Crystal  Case  Theory  Remark  Overall reaction energy per atom removed [eV]
a-AlF₃  reaction Al* + 3 F* + 3 HNMe2(g) → Al vacancy + Al(NMe2)3(g) + 3 HF(g) at a top Al atom (originally bonded to 5 F), lateral cell area of 1.39 nm²  r2SCAN+rVV10  this method missed its lab check on which materials etch; one site of one small amorphous model  7.57